[DFT-PBEsol] 6H-SiC, +0.5% biaxial strain parallel to (10-10): strain-induced change in total energy = 0.876 meV/atom, average of the two in-plane principal stresses (tension taken as positive) = 2.694 GPa
[PET-MAD-S 1.6 (machine-learned potential)] Mg2Zn2S3Se (Pm), +1.6% uniaxial strain along [010]: strain-induced change in total energy = 1.218 meV/atom, uniaxial normal stress (compression negative) = 1.109 GPa